Computed values

Calculations on Tl2CeUO6 (Fm-3m) with DFT (r2SCAN) yield an average volume per atom of 16.5 Å³ per atom.

With DFT (r2SCAN), we obtain for CaB2S4 (P21/c) a VB1–VB2 splitting of 0.00 eV.

Calculations on Li2NiMn(PO4)2 (P2_1/m) with r2SCAN+U yield an electron effective mass m* of 8.90 m_0.

Calculations on RuCuZnAl (Pmmm) with DFT (r2SCAN) yield a magnitude of the Cu quadrupole coupling constant of 25.9 MHz, a highest ν_NQR(Cu) of 13.2 MHz, a zz component of the Zn electric-field-gradient tensor in its principal axis system of 4.93 ×10²¹ V/m², a zinc electric field gradient (EFG) asymmetry parameter of 0.48, a magnitude of the Zn quadrupole coupling constant of 14.5 MHz and a highest ν_NQR(Zn) of 4.19 MHz.

With DFT (r2SCAN), we obtain for GdYW2Si2C (Cm) a magnitude of m_s(Gd) with SOC of 6.97 μ_B.

Calculations on Cu3MnTe2S2 (Cmm2) with DFT (r2SCAN) yield an incompressibility of 36 GPa.

With r2SCAN+rVV10, we obtain for Ba4Bi2As (C2/m) a magnetization M of 0.00 μB per atom.

Calculations on ZnMn2F6 (Pnnm) with hybrid DFT (HSE06) yield a calculated bandgap of 4.79 eV.

Calculations on Hg3GeS2F6 (C2/m) with DFT (r2SCAN) yield an electron mass parallel to the b-axis of 0.53 m_0, a m_e* at 9° from the (100) plane normal of 0.58 m_0 and an electron effective mass m_e* at 9° from c of 0.80 m_0.

With DFT (r2SCAN), we obtain for CaCoSi3 (I4mm) a zz component of the Ca electric-field-gradient tensor in its principal axis system of 1.31 ×10²¹ V/m², a calcium electric field gradient (EFG) asymmetry parameter of 0.00, a magnitude of the Ca quadrupole coupling constant of 1.30 MHz, a highest ν_NQR(Ca) of 0.278 MHz, a zz component of the Co electric-field-gradient tensor in its principal axis system of -1.22 ×10²¹ V/m² and a cobalt electric field gradient (EFG) asymmetry parameter of 0.00.

Calculations on K3Er2TmO6 (C2/m) with DFT (r2SCAN) (remark: 4f levels left out) yield an E_above_hull of 0.0 meV/atom and a mass per unit volume of 6.41 g/cm³.

Calculations on RbMgVO4 (F-43m) with DFT (r2SCAN) yield a zz component of the Rb electric-field-gradient tensor in its principal axis system of 0.00 ×10²¹ V/m², a zz component of the Mg electric-field-gradient tensor in its principal axis system of 0.00 ×10²¹ V/m², a zz component of the V electric-field-gradient tensor in its principal axis system of 0.00 ×10²¹ V/m², a zz component of the O electric-field-gradient tensor in its principal axis system of 1.90 ×10²¹ V/m², an oxygen electric field gradient (EFG) asymmetry parameter of 0.00 and a magnitude of the O quadrupole coupling constant of 1.18 MHz.